Calculated properties

- Zn3Na2Te4 (P-43m), (111) in-plane biaxial strain of -0.5%: LDA cell volume per atom 28.3 Å³ per atom
- Pt3ZrSSe7 (P3m1): PBE+D3(BJ) calculated energy band gap 0.00 eV
- wurtzite AlN (P63mc): GW (G0W0 from PBE) calculated direct gap Eg,dir 5.777 eV; vs measured: band gap 6.2 eV (adamantine, 300 K)
- ScInN2 (P3m1), at a pressure of 12 GPa: GW (G0W0 from PBE) calculated direct gap Eg,dir 1.693 eV